Computed values

Task: estimate the ωB97M-V//ωB97X-D3(BJ) result for the dissociation of AlH₂(OSiH₃)⁻ into AlH(OSiH₃)⁻ and H in the gas phase (remark: not checked against measurements).
Answer: ΔE_diss(0 K) 2.46 eV

Task: estimate the ωB97M-V//ωB97X-D3(BJ) result for the gas-phase dissociation GaCl3(C2H4)⁺ (in loosely held pieces) → GaCl2(C2H4) + Cl⁺ (remark: not checked against measurements; DFT may falsely share the charge between the ion's pieces).
Answer: ΔE_diss(0 K) 7.21 eV

Q: What does ωB97M-V//ωB97X-D3(BJ) give for the gas-phase dissociation HfCp2Cl2⁻ → HfCpCl2 + Cp⁻ (remark: not checked against measurements)?
A: The ΔE_diss(0 K) is 2.82 eV.

Q: What does ωB97M-V//ωB97X-D3(BJ) give for the gas-phase dissociation SFCl⁻ → SCl⁻ + F (remark: not checked against measurements)?
A: The ΔE_diss(0 K) is 2.85 eV.

Q: What does ωB97M-V//ωB97X-D3(BJ) give for the dissociation of SbH₂(SH)⁻ into SbH(SH)⁻ and H in the gas phase (remark: not checked against measurements)?
A: The ΔE_diss(0 K) is 1.62 eV.

Task: estimate the ωB97M-V//ωB97X-D3(BJ) result for CrO₂I₂⁻(g) → CrO₂I(g) + I⁻(g) (remark: not checked against measurements; unsure, as CCSD(T) disagrees; the double hybrid and the other functionals disagree).
Answer: ΔE_diss(0 K) 2.85 eV

Q: What does ωB97M-V//ωB97X-D3(BJ) give for the Sn(GeH₃)Cl₂ + Cl⁺ dissociation channel of isolated Sn(GeH₃)Cl₃⁺ (remark: not checked against measurements)?
A: The ΔE_diss(0 K) is 6.87 eV.

Task: estimate the ωB97M-V//ωB97X-D3(BJ) result for the WOF₃(AsH₃) + F⁺ dissociation channel of isolated WOF₄(AsH₃)⁺ (remark: not checked against measurements).
Answer: ΔE_diss(0 K) 12.78 eV

Q: What does ωB97M-V//ωB97X-D3(BJ) give for the gas-phase dissociation EtSH⁻ (in loosely held pieces) → CH3CH2S + H⁻ (parent molecule: ethanethiol) (remark: not checked against measurements; the ion is at best metastable)?
A: The ΔE_diss(0 K) is 2.23 eV.

Task: estimate the ωB97M-V//ωB97X-D3(BJ) result for the gas-phase dissociation nPrSH⁻ (in loosely held pieces) → C2H5⁻ + CH2SH (parent molecule: 1-propanethiol) (remark: not checked against measurements; the ion is at best metastable).
Answer: ΔE_diss(0 K) 3.06 eV

Task: estimate the ωB97M-V//ωB97X-D3(BJ) result for the dissociation of Se(SH)₂⁺ into Se(SH) and SH⁺ in the gas phase (remark: not checked against measurements).
Answer: ΔE_diss(0 K) 3.94 eV

Q: What does ωB97M-V//ωB97X-D3(BJ) give for the gas-phase dissociation AlBr3(SMe2)⁺ → AlBr3 + Me2S⁺ (remark: not checked against measurements)?
A: The ΔE_diss(0 K) is 0.42 eV.

Q: What does ωB97M-V//ωB97X-D3(BJ) give for the gas-phase dissociation CoCp(N2)⁺ → CoCp⁺ + N2 (remark: not checked against measurements)?
A: The ΔE_diss(0 K) is 0.84 eV.

Task: estimate the ωB97M-V//ωB97X-D3(BJ) result for the ZnH⁻ + SH dissociation channel of gas-phase ZnH(SH)⁻ (remark: not checked against measurements).
Answer: ΔE_diss(0 K) 2.97 eV

Task: estimate the ωB97M-V//ωB97X-D3(BJ) result for the RuF₂ + O⁺ dissociation channel of isolated RuOF₂⁺ (remark: not checked against measurements; a ground state's spin is unsure).
Answer: ΔE_diss(0 K) 6.91 eV

Task: estimate the ωB97M-V//ωB97X-D3(BJ) result for the reaction SeF₅⁺(g) → SeF₄⁺(g) + F(g) (remark: not checked against measurements).
Answer: ΔE_diss(0 K) 2.77 eV

Task: estimate the ωB97M-V//ωB97X-D3(BJ) result for the gas-phase dissociation GeCpCl3⁺ → GeCpCl2 + Cl⁺ (remark: not checked against measurements).
Answer: ΔE_diss(0 K) 8.40 eV

Q: What does ωB97M-V//ωB97X-D3(BJ) give for the dissociation of BH(CO)⁻ into B(CO)⁻ and H in the gas phase (remark: not checked against measurements)?
A: The ΔE_diss(0 K) is 3.70 eV.

Q: What does ωB97M-V//ωB97X-D3(BJ) give for the gas-phase dissociation MoCpCl2⁺ → MoCpCl + Cl⁺ (remark: not checked against measurements)?
A: The ΔE_diss(0 K) is 9.54 eV.

Q: What does ωB97M-V//ωB97X-D3(BJ) give for the SiH₃ + H⁺ dissociation channel of the isolated, rearranged SiH₄⁺ ion (remark: not checked against measurements)?
A: The ΔE_diss(0 K) is 6.49 eV.

Task: estimate the ωB97M-V//ωB97X-D3(BJ) result for the gas-phase dissociation SiPh(OMe)3⁺ → SiPh(OMe)2⁺ + OCH3 (remark: not checked against measurements).
Answer: ΔE_diss(0 K) 2.15 eV

Task: estimate the ωB97M-V//ωB97X-D3(BJ) result for the gas-phase dissociation SiF3(OPh)⁺ → SiF3⁺ + OPh (remark: not checked against measurements).
Answer: ΔE_diss(0 K) 4.89 eV

Q: What does ωB97M-V//ωB97X-D3(BJ) give for the gas-phase dissociation GaF3(C2H4)⁺ (in loosely held pieces) → GaF3⁺ + C2H4 (remark: not checked against measurements)?
A: The ΔE_diss(0 K) is 4.07 eV.

Task: estimate the ωB97M-V//ωB97X-D3(BJ) result for the gas-phase dissociation AlCl3(NCMe)⁺ → AlCl2(NCMe) + Cl⁺ (NCMe: acetonitrile) (remark: not checked against measurements).
Answer: ΔE_diss(0 K) 8.54 eV